crystal, space group, system, method, remark, result
zinc blende ZnTe, -, zinc-site palladium (Pd_{Zn}), DD-RSH-CAM, -, "distance from the Pd atom to its nearest neighbour, Te (charge -2) 2.57 Å; displacement of the Pd atom from the lattice site (charge -2) 0.01 Å"
ordered Mg0.75Cd0.25Te, P-43m, "magnesium-site palladium (Pd_{Mg}), chemically ordered alloy", r²SCAN+rVV10, this charge state isn't settled, "distance from the Pd atom to its nearest neighbour, Te (charge +1) 2.67 Å; displacement of the Pd atom from the lattice site (charge +1) 0.01 Å; distance from the Pd atom to its nearest neighbour, Te (charge 0) 2.68 Å; displacement of the Pd atom from the lattice site (charge 0) 0.16 Å"